Computed values

1. zinc-blende BeTe: DFT-r2SCAN EF − EV at the p-type doping limit -0.97 eV, n-type dopability limit below the conduction-band minimum (CBM) 0.61 eV